Simulation summary

| formula | space group | case | functional | cleaving energy [J/m^2] |
|---|---|---|---|---|
| NaCN4H3O | Pmma, orthorhombic | freestanding sheet, 1-layer | PET-MAD-S 1.6+D3(BJ) (machine-learned potential) | 0.88 |
| Bi2S2Te | R3m, rhombohedral | freestanding sheet, 2L | HSE06+D3 | 0.29 |
| Bi2In3SbTe9 | Cm | sheet, 2 layers | r2SCAN+D3(BJ) | 0.31 |
| Ca2PbI6 | P-31m, trigonal | freestanding sheet, 3L | MACE-MPA-0+D3(BJ) (machine-learned potential) | 0.18 |
| ZrSnS2Se2 | C2/m, monoclinic | freestanding sheet, 2L | DFT (LDA) | 0.25 |
| InSb5Te9 | Cm | sheet, 2 layers | rVV10 | 0.45 |
| TaSn3S4Se4 | Pm, monoclinic | freestanding sheet, 2L | r2SCAN+D3(BJ) | 0.31 |
| Li2PtBr6 | P-31m, trigonal | freestanding sheet, 2L | r2SCAN+D3(BJ) | 0.20 |
| HgHI | P1, triclinic | freestanding sheet, 2L | PET-OMat-S+D3(BJ) (machine-learned potential) | 0.14 |
| WReS4 | Pmmn, orthorhombic | freestanding sheet, 2L | vdW-DF3-opt2 | 0.43 |
| Nb2WMo2S10 | Cm, monoclinic | freestanding sheet, 1-layer | r2SCAN+D3(BJ)-ATM | 0.36 |
| Bi2Sb4SeTe8 | Cm | sheet, 2 layers | PET-OMat-S+D3(BJ) (machine-learned potential) | 0.39 |